First-principles data

Cl substituting for Ni at the Σ5 (210)[001] symmetric tilt grain boundary in fluorite NiSi2 (substituting on the most open Ni site, one solute atom per 1.30 nm²) was studied in r²SCAN (remark: not checked against measurements; the solute relaxes over 1 Å off that site), where its ΔE_seg from a substitutional site in bulk NiSi₂ (negative = attractive) equals -3.58 eV.